Formula, Symmetry, System, Method, Result, experiment
Ga1 Se1 Te1 Tl1, "C2, monoclinic", +2.25% shear strain between [100] and [010], DFT-PBE, energy relative to the unstrained cell 0.342 meV/atom; shear stress 0.170 GPa, -
RbLuAsI, R3m, -, PBE+D3(BJ), elastic constant C13 17.54 GPa; elastic constant C33 53.74 GPa; elastic constant C44 17.80 GPa; Poisson's ratio (Hill average) 0.258; longitudinal speed of sound in a polycrystal 3.082 km/s; transverse speed of sound in a polycrystal 1.761 km/s, -
h-scandium mononitride, -, -, PET-MAD-S 1.6+D3(BJ) (machine-learned potential), shear modulus (Hill average) 67.20 GPa; Young's modulus (Hill average) 176.9 GPa; Poisson's ratio (Hill average) 0.316; longitudinal speed of sound in a polycrystal 8.194 km/s; transverse speed of sound in a polycrystal 4.250 km/s; elastic Debye temperature 599.9 K, ScN (Fm-3m): Debye temperature 721 K
cubic perovskite caesium lead iodide, -, -, DFT-r2SCAN, theoretical band gap 1.82 eV, -
ordered CuCl0.5Br0.5, "P3m1, trigonal", -, GFN1-xTB (tight binding), hole mass (harmonic mean over directions) 3.660 m_e, -
Al2 As1 In6 N7, "Cm, monoclinic", +1.12% shear strain between [001] and [010], DFT-PBE, density of states within about 0.4 eV of the Fermi level 0.059 states/eV per atom; energy relative to the unstrained cell 0.273 meV/atom; shear stress 0.488 GPa, -
titanium tungsten oxide TiWO5, "Amm2, orthorhombic", +0.8% uniaxial strain along [010], DFT (LDA), "density of states within about 0.2 eV of the Fermi level 0.088 states/eV per atom; energy relative to the unstrained cell 0.721 meV/atom; uniaxial stress, positive in tension 2.659 GPa", -
V-Mn-Co compound V13MnCo12, "R-3m, rhombohedral", -, DFT-PBE, largest spin moment on one atom 0.000 μB, -
SnGe9, Imm2, at 4 GPa, PBE+D3, volume 23.5 Å³ per atom, -
strontium zirconium niobium oxide Sr2ZrNbO6, "P4/mmm, tetragonal", -, RPBE, density of states within about 0.2 eV of the Fermi level 0.260 states/eV per atom, -
ordered InSe0.5S0.5, "P-6m2, hexagonal", +0.75% biaxial strain in the (0001) plane, PBE+D3(BJ), "energy relative to the unstrained cell 0.755 meV/atom; mean in-plane stress, positive in tension 0.591 GPa", -
InS, -, "sheet, +1% biaxial strain in its plane", PW91, "hole mass (harmonic mean over directions) 0.554 m_e; energy relative to the unstrained cell 1.196 meV/atom; mean in-plane stress, positive in tension 0.334 N/m", -